Simulation summary

Formula  Symmetry  Case  Functional  Remark  Result  experimental value
Ti<sub>3</sub>Ga<sub>5</sub>  Pmmm  W incorporated on the Ti sublattice (next to 8 Ga and 4 Ti), 1 in 12  r2SCAN  -  ΔE<sub>sub</sub> 1.3 eV  -
Ga<sub>2</sub>Al  P4/mmm  neutral antisite Ga on the Al sublattice, 54-atom cell, Ga-rich  HSE06  doubtful: it includes the strain energy of another functional's geometry  ΔE<sub>f</sub> 0.4 eV  -
MoB  -  (100) surface slab, about 8 Å thick, with Fe for the outermost Mo  HSE06  doubtful  WF 4.3 eV  -
γ-MnO<sub>2</sub> (001)  C2/m  10.5 Å film  LDA  not the ground state  EA 6.9 eV  MnO2 (β, P42/mnm): electron affinity = 5.29 eV (pyrolytic, high vacuum after heat treatment)
monoclinic Al2GaInP2SbAs  #8  -  r2SCAN  -  largest normal-mode wavenumber at the simulation cell's Brillouin-zone center 394.8 cm^-1; ΔE<sub>mix</sub> vs. Cm InGaAl<sub>2</sub>P<sub>2</sub>Sb<sub>2</sub> and Cm InGaAl<sub>2</sub>P<sub>2</sub>As<sub>2</sub> 20.18 meV per atom  -
Sr<sub>3</sub>Al<sub>2</sub>Sn<sub>4</sub>  C2/m  In incorporated on the Al sublattice, 1 in 6  WC  -  mean density of states in a window of roughly ±0.4 eV centred on E<sub>F</sub> 0.242 states/eV per atom  -
BaCoO<sub>2</sub> (10-10)  P3<sub>1</sub>21  6.6 Å film  PBEsol  -  WF 3.0 eV  -
MgSnGeO<sub>3</sub>  Cm  -  SevenNet-l3i5 (machine-learned potential)  doubtful: it relaxed to a cell whose proportions differ from the given one's by over 8%  E<sub>f</sub> -1.6 eV per atom  -